Calculated properties

compound & symmetry & method & remark & formation energy [eV/atom] \\
\hline
Fr4K2I3Cl3 & P-3m1 & GGA-PBEsol & - & -1.75 \\
GaAl₃Pd₂Pt₂Zr₄ & Imm2, No. 44 & r²SCAN & - & -0.89 \\
Li4SrBi2 & R-3m & DFT-LDA & doubtful: it includes the strain energy of another functional's geometry & -0.74 \\
CoMoSi & Pnma, No. 62 & r²SCAN & - & -0.41 \\
Ir₂Y₅LaO₁₄ & C2/m, No. 12 & SevenNet-0 (machine-learned potential) & - & -2.70 \\
Au₁₂Ge & Im-3, No. 204 & PET-OMat-S (machine-learned potential) & - & 0.03 \\
Mo₂TiS₆ & Cm, No. 8 & rVV10 & - & -1.04 \\
Ga₄PtRu₃ & R-3m, No. 166 & r²SCAN & - & -0.46 \\
PtRh₂V₃ & P4/mmm, No. 123 & r²SCAN & - & -0.47 \\
ZnIr₅W₄ & P4/mmm, No. 123 & GGA-PBEsol & - & -0.30 \\
ZnCr₄C₂P & P-6m2, No. 187 & MACE-MPA-0 (machine-learned potential) & - & -0.14 \\
LiH₃SO & C2/m, No. 12 & rev-vdW-DF2 & - & -0.86 \\
Pd5Al2 & C2/c & r²SCAN & - & -0.68 \\
Na₂KCsSe₂ & P2₁/m, No. 11 & GGA-PBEsol & - & -1.09 \\
PdNi₅Ge₃ & Amm2, No. 38 & GGA-PBEsol & - & -0.35 \\
Sn₂Pb₂Te₃S & P4/mmm, No. 123 & GGA-PBEsol & - & -0.30 \\